According to DFT-HSE06, Sn on Ga's site next to a vacancy of Ga in zinc-blende GaAs (space group F-43m) (in its lowest form at each charge) has a change in defect formation energy at -1.5% volumetric strain under hydrostatic deformation, charge state -1, Fermi level at the VBM of -39 meV, a change in defect formation energy at +1.5% volumetric strain under hydrostatic deformation, charge state -1, Fermi level at the VBM of 21 meV, a ΔE$_f$ at +2% biaxial strain in the (001) plane, lowest-energy defect orientation, q = -1, E$_F$ = E$_{VBM}$ of -159 meV, a formation enthalpy change of the defect in charge state -1 with uniaxial loading along [110] to -1% strain, preferred orientation, Fermi energy at the valence-band edge of -108 meV and a formation enthalpy change of the defect in charge state -1 with uniaxial loading along [110] to +1% strain, preferred orientation, Fermi energy at the valence-band edge of -51 meV.

According to DFT-HSE06, Au on Si's site next to Ga on Si's site in diamond cubic Si (space group Fd-3m) (in its lowest form at each charge) has a change in defect formation energy at -1.5% volumetric strain under hydrostatic deformation, charge state +1, Fermi level at the VBM of 66 meV, a change in defect formation energy at +1.5% volumetric strain under hydrostatic deformation, charge state +1, Fermi level at the VBM of -66 meV, a ΔE$_f$ at -2% biaxial strain in the (001) plane, lowest-energy defect orientation, q = +1, E$_F$ = E$_{VBM}$ of 64 meV, a ΔE$_f$ at +2% biaxial strain in the (001) plane, lowest-energy defect orientation, q = +1, E$_F$ = E$_{VBM}$ of -49 meV, a formation enthalpy change of the defect in charge state +1 with uniaxial loading along [110] to -1% strain, preferred orientation, Fermi energy at the valence-band edge of 64 meV and a formation enthalpy change of the defect in charge state +1 with uniaxial loading along [110] to +1% strain, preferred orientation, Fermi energy at the valence-band edge of -59 meV.

According to DFT-HSE06, the V$_{N}$–B$_{Si}$ center in Si$_2$N$_2$O (space group Cmc2$_1$) (charge-state-specific ground-state geometry) (remark: the pair may not be bound; not checked against measurements) has a change in defect formation energy at -1.5% volumetric strain under hydrostatic deformation, charge state -2, Fermi level at the VBM of 54 meV, a change in defect formation energy at +1.5% volumetric strain under hydrostatic deformation, charge state -2, Fermi level at the VBM of -48 meV, a ΔE$_{form}$ (+2% biaxial strain, (001) plane, q = -2, E$_F$ at VBM) of -107 meV, a formation energy change ΔE$_{form}$ at the VBM for defect charge -2 (uniaxial stress ∥ [100], -1% strain) of 46 meV and a formation energy change ΔE$_{form}$ at the VBM for defect charge -2 (uniaxial stress ∥ [100], +1% strain) of -66 meV.

At the DFT-HSE06 level, the Mg$_{Si}$–Cl$_{C}$ center in 4H-SiC (charge-state-specific ground-state geometry) (remark: not checked against measurements) shows a ΔE^f (q = 0, hydrostatic, ΔV/V$_0$ = -1.5%) of 367 meV, a ΔE^f (q = 0, hydrostatic, ΔV/V$_0$ = +1.5%) of -363 meV, a strain-induced shift in formation energy under -2% in-plane biaxial strain on (001), charge state q = 0 of 848 meV, a strain-induced shift in formation energy under +2% in-plane biaxial strain on (001), charge state q = 0 of -898 meV, a ΔE$_{form}$ (-1% strain, uniaxial stress ∥ [100], q = 0, most stable orientation) of 140 meV and a ΔE$_{form}$ (+1% strain, uniaxial stress ∥ [100], q = 0, most stable orientation) of -228 meV.